Computed values

GaAgSiS4 (I-4), F-for-S substitution (F_S) / r2SCAN with HSE06 band edges / zero-phonon line for hole capture in charge state 0 2.10 eV / lattice relaxation energy for hole capture by the 0 charge state 0.95 eV / average phonon energy ⟨ħω⟩ for hole trapping at a defect of charge 0 28 meV / HR factor S, lower limit (h⁺ capture, charge state 0) 33.5 / crossing-point barrier for nonradiative multiphonon hole capture by the center in charge state 0 0.35 eV / peak photon energy emitted if hole capture by the 0 charge state is radiative 1.15 eV